First-principles data

crystal	case	method	remark	result
a-InGaZnO (In:Ga:Zn = 1:3:2)	O atom (bonded to 1 In and 2 Ga; 2.56 Å from the defect) at interstitial H (charge -1; as H on metal; nearest metals In at 1.8 Å, Zn at 2.2 Å, Zn at 2.9 Å, Zn at 2.9 Å and Ga at 3.1 Å)	HSE06 on r2SCAN geometries	such values missed their lab check; a learned potential made the glass; usually not the lowest form at this charge; includes a lasting rearrangement of the glass	electric quadrupole coupling constant C_Q of the O-17 nucleus 4.80 MHz
a-InGaZnO4 model prepared by cooling at 270 K/ps	O atom (bonded to 1 In, 1 Ga and 1 Zn; to 1 In, 2 Ga and 1 Zn without the defect; 1.43 Å from the defect) at an O vacancy (charge +2; the missing O was bonded to 1 In and 2 Ga; nearest metals Ga at 2.1 Å, In at 2.2 Å, Ga at 2.4 Å, Zn at 3.0 Å and Ga at 3.0 Å)	HSE06 on r2SCAN geometries	such values missed their lab check; a learned potential made the glass; includes a lasting rearrangement of the glass	electric quadrupole coupling constant C_Q of the O-17 nucleus 4.87 MHz
a-InGaZnO (In:Ga:Zn = 2:3:1)	O atom (bonded to 1 In and 3 Zn at 1.97 to 2.34 Å), defect-free, quenched sample 2	r2SCAN meta-GGA	such values missed their lab check; a learned potential made the glass	electric quadrupole coupling constant C_Q of the O-17 nucleus -3.01 MHz; EFG asymmetry parameter η 0.43
amorphous In-Ga-Zn oxide (In:Ga:Zn = 4:2:3)	O atom (bonded to 2 In and 2 Zn; 2.97 Å from the defect) at interstitial H (charge +1; as a hydroxyl; nearest metals Zn at 2.4 Å, Zn at 2.5 Å, Zn at 2.6 Å, In at 2.8 Å and In at 3.6 Å)	r2SCAN meta-GGA	such values missed their lab check; a learned potential made the glass; includes a lasting rearrangement of the glass; the sign means little, as η is near 1	electric quadrupole coupling constant C_Q of the O-17 nucleus 2.31 MHz; EFG asymmetry parameter η 0.98
amorphous In-Ga-Zn oxide (In:Ga:Zn = 2:1:2)	O atom (bonded to 2 In, 1 Ga and 1 Zn at 1.91 to 2.32 Å), defect-free, quenched sample 2	HSE06 on r2SCAN geometries	such values missed their lab check; a learned potential made the glass; the sign means little, as η is near 1	electric quadrupole coupling constant C_Q of the O-17 nucleus 2.76 MHz
a-InGaZnO (In:Ga:Zn = 3:1:1)	O atom (bonded to 3 In and 1 Ga; to 2 In and 1 Ga without the defect; 2.85 Å from the defect) at an O vacancy (charge 0; the missing O was bonded to 3 In and 1 Ga; nearest metals In at 2.1 Å, In at 2.1 Å, Ga at 2.2 Å, In at 2.4 Å and In at 2.6 Å)	LAK on r2SCAN geometries	such values missed their lab check; a learned potential made the glass; it may ionize in a larger cell	electric quadrupole coupling constant C_Q of the O-17 nucleus 1.84 MHz
amorphous In-Ga-Zn oxide (In:Ga:Zn = 10:1:1)	O atom (bonded to 3 In and 1 Ga; to 2 In and 1 Ga without the defect; 2.82 Å from the defect) at interstitial H (charge -1; as a hydroxyl; nearest metals Ga at 2.4 Å, In at 2.4 Å, Zn at 2.6 Å, In at 2.8 Å and In at 3.1 Å)	LAK on r2SCAN geometries	such values missed their lab check; a learned potential made the glass; metals trap two of the electrons, and in HSE06 such forms are almost never as stable as charge +1; includes a lasting rearrangement of the glass	electric quadrupole coupling constant C_Q of the O-17 nucleus 2.48 MHz
a-InGaZnO (In:Ga:Zn = 3:1:2)	O atom (bonded to 2 In and 2 Zn; 3.26 Å from the defect) at an O vacancy (charge 0; the missing O was bonded to 1 In, 1 Ga and 2 Zn; nearest metals Ga at 1.8 Å, Zn at 1.9 Å, Zn at 2.4 Å, In at 2.5 Å and In at 3.4 Å)	HSE06 on r2SCAN geometries	such values missed their lab check; a learned potential made the glass; the sign means little, as η is near 1	electric quadrupole coupling constant C_Q of the O-17 nucleus 1.23 MHz
a-InGaZnO (In:Ga:Zn = 1:3:6)	O atom (bonded to 4 Zn; to 3 Zn without the defect; 3.11 Å from the defect) at an O vacancy holding two H (charge 0; as two H on metals; the missing O was bonded to 1 Ga and 3 Zn; nearest metals Zn at 2.0 Å, Zn at 2.1 Å, Ga at 2.6 Å, Zn at 2.8 Å and Zn at 3.3 Å)	r2SCAN meta-GGA	such values missed their lab check; a learned potential made the glass	electric quadrupole coupling constant C_Q of the O-17 nucleus -2.91 MHz; EFG asymmetry parameter η 0.86
amorphous In-Ga-O with In:Ga = 1:2	O atom (bonded to 2 In and 2 Ga at 1.89 to 2.24 Å), defect-free, quenched sample 1	r2SCAN with semicore states	such values missed their lab check; a learned potential made the glass	electric quadrupole coupling constant C_Q of the O-17 nucleus 3.11 MHz
amorphous Ga-Zn-O with Ga:Zn = 1:1	O atom (bonded to 4 Zn; 3.93 Å from the defect) at an O vacancy holding two H (charge +2; as one H on metal and a hydroxyl; the missing O was bonded to 2 Ga and 1 Zn; nearest metals Ga at 1.7 Å, Ga at 2.1 Å, Zn at 2.2 Å, Zn at 3.3 Å and Zn at 3.5 Å)	LAK on r2SCAN geometries	such values missed their lab check; a learned potential made the glass	electric quadrupole coupling constant C_Q of the O-17 nucleus 1.63 MHz